HISS gives vacant O site in amorphous InGaZnO₄ (3 K/ps quench) (168-atom model no. 6) (remark: a learned potential made the glass; not checked against measurements) a percolation barrier for migration, referenced to the deepest site, charge +2 of 1.73 eV.